compound & space group & system & functional & remark & result \\
\hline
Al2 As2 Ga1 P1 & Imm2, No. 44 & (010) slab, 5.9 Å slab & DFT-r2SCAN & - & mean distance to the nearest neighbour 2.394 Å; distance between the film's outermost nuclei 4.421 Å; shortest distance between two atoms 2.368 Å \\
Ti-Ru-Zn compound Ti$_{3}$RuZn$_{2}$ & P4/mmm, No. 123 & (110) slab, 10.9 Å slab & DFT-r2SCAN & - & mean distance to the nearest neighbour 2.629 Å; distance between the film's outermost nuclei 8.880 Å; shortest distance between two atoms 2.510 Å \\
Ba-Sr-Ni compound Ba$_{6}$Sr$_{8}$Ni & R$\bar{3}$, No. 148 & (11$\bar{2}$0) slab, 11.3 Å slab & DFT-r2SCAN & - & mean distance to the nearest neighbour 3.656 Å; distance between the film's outermost nuclei 10.80 Å; shortest distance between two atoms 2.860 Å \\
NaGaSi & P63/mmc & (11-20) surface, 4.1 Å film & DFT-r2SCAN & - & mean distance to the nearest neighbour 2.496 Å; distance between the film's outermost nuclei 3.846 Å; shortest distance between two atoms 2.298 Å \\
niobium tungsten sulfide Nb$_{2}$WS$_{6}$ & C2/m, No. 12 & free-standing 2D crystal, 2 monolayers & r²SCAN+D3(BJ) & - & mean distance to the nearest neighbour 2.418 Å; height between the outermost atoms 9.274 Å; mean spacing of the layers 6.043 Å \\
calcium tin selenide CaSn$_{2}$Se$_{3}$ & C2/m, No. 12 & (010) slab, 6.3 Å slab & DFT-r2SCAN & - & mean distance to the nearest neighbour 2.933 Å; distance between the film's outermost nuclei 4.051 Å; shortest distance between two atoms 2.931 Å \\
Pt-Cu compound PtCu$_{6}$ & I4/mmm, No. 139 & (101) slab, 8.0 Å slab & DFT-r2SCAN & - & mean distance to the nearest neighbour 2.455 Å; distance between the film's outermost nuclei 7.599 Å; shortest distance between two atoms 2.408 Å \\
Hf2CrRh & P4/mmm & (110) surface, 9.0 Å film & DFT-r2SCAN & - & mean distance to the nearest neighbour 2.732 Å; distance between the film's outermost nuclei 6.923 Å; shortest distance between two atoms 2.681 Å \\
Ca5PdAu4 & - & (110) film, about 8 Å thick, with Li for the outermost Au & DFT-PBEsol & - & mean distance to the nearest neighbour 3.062 Å; height between the outermost atoms 7.665 Å; distance from a replaced site to the nearest atom of the rest of the film 3.219 Å \\
CsCl-type TiRu & - & (110) slab, 10.8 Å slab & DFT-r2SCAN & - & mean distance to the nearest neighbour 2.604 Å; distance between the film's outermost nuclei 8.717 Å; shortest distance between two atoms 2.526 Å \\
V-Pd compound VPd & P4/nmm, No. 129 & (100) slab, 4.6 Å slab & DFT-r2SCAN & - & mean distance to the nearest neighbour 2.380 Å; distance between the film's outermost nuclei 3.632 Å; shortest distance between two atoms 2.105 Å \\
RbAuSe & Cmcm & (100) surface, 10.1 Å film & DFT-HSE06 & - & mean distance to the nearest neighbour 2.772 Å; distance between the film's outermost nuclei 6.965 Å; shortest distance between two atoms 2.431 Å \\
MnPt2Al & P4/mmm & (110) surface, 12.1 Å film & DFT-PBEsol & not the ground state & mean distance to the nearest neighbour 2.599 Å; distance between the film's outermost nuclei 10.58 Å; shortest distance between two atoms 2.468 Å \\
Ba-Sr compound Ba$_{5}$Sr$_{4}$ & I4/mmm, No. 139 & (100) slab, 21.5 Å slab & DFT-r2SCAN & - & mean distance to the nearest neighbour 4.264 Å; distance between the film's outermost nuclei 19.88 Å; shortest distance between two atoms 4.191 Å \\
stetindite (cerium(IV) orthosilicate) & - & (110) slab, 9.9 Å slab & DFT-r2SCAN & - & mean distance to the nearest neighbour 1.741 Å; distance between the film's outermost nuclei 9.241 Å; shortest distance between two atoms 1.631 Å \\
Fe2 La1 N1 P1 & Cmcm, No. 63 & (100) slab, 5.6 Å slab & DFT-r2SCAN & - & mean distance to the nearest neighbour 2.022 Å; distance between the film's outermost nuclei 3.918 Å; shortest distance between two atoms 1.712 Å \\
As3 Ga1 In3 N1 & Cm, No. 8 & (010) slab, 6.0 Å slab & DFT-r2SCAN & - & mean distance to the nearest neighbour 2.298 Å; distance between the film's outermost nuclei 4.896 Å; shortest distance between two atoms 1.846 Å \\
ordered Mg$_{0.25}$Cd$_{0.75}$S$_{0.5}$Se$_{0.5}$ & R3m, No. 160 & (11$\bar{2}$0) slab, 4.2 Å slab & DFT-HSE06 & - & mean distance to the nearest neighbour 2.473 Å; distance between the film's outermost nuclei 2.742 Å; shortest distance between two atoms 2.361 Å \\
Au5Cu3 & P4/mmm & (110) surface, 4.0 Å film & DFT-r2SCAN & - & mean distance to the nearest neighbour 2.606 Å; distance between the film's outermost nuclei 2.113 Å; shortest distance between two atoms 2.601 Å \\
Nb-Fe-Pd compound Nb$_{2}$FePd & P4/mmm, No. 123 & (110) slab, 6.0 Å slab & DFT-r2SCAN & - & mean distance to the nearest neighbour 2.580 Å; distance between the film's outermost nuclei 3.988 Å; shortest distance between two atoms 2.496 Å \\
CsRb4I5 & Immm & (001) surface, 13.0 Å film & DFT-HSE06 & - & mean distance to the nearest neighbour 3.647 Å; distance between the film's outermost nuclei 10.54 Å; shortest distance between two atoms 3.582 Å \\
magnesium cobalt boride MgCo$_{2}$B$_{2}$ & I4/mmm, No. 139 & (100) slab, 3.4 Å slab & DFT-r2SCAN & - & mean distance to the nearest neighbour 1.964 Å; distance between the film's outermost nuclei 2.333 Å; shortest distance between two atoms 1.742 Å \\
Al1 As2 Ga2 N1 & Cm, No. 8 & (010) slab, 7.5 Å slab & DFT-r2SCAN & - & mean distance to the nearest neighbour 2.064 Å; distance between the film's outermost nuclei 6.403 Å; shortest distance between two atoms 1.790 Å \\
Br2 K4 O1 & I4/mmm, No. 139 & (100) slab, 10.2 Å slab & DFT-HSE06 & - & mean distance to the nearest neighbour 2.781 Å; distance between the film's outermost nuclei 8.024 Å; shortest distance between two atoms 2.510 Å \\